Calculated properties

At the HISS level, an O vacancy with added H near the interface of orthorhombic Hf0.5Zr0.5O2(100) on amorphous SiO2 (0.3 Å into the orthorhombic Hf0.5Zr0.5O2 from interface 1) (remark: one site in one model; shallow levels aren't counted; the passivant doesn't stay bonded at the defect; includes a wider rearrangement of the stack; its depth differs with its charge) shows an equilibrium defect charge state for E_F at the orthorhombic Hf0.5Zr0.5O2 VBM of 3 e and a favored charge state at E_F = E_C of orthorhombic Hf0.5Zr0.5O2 of -1 e.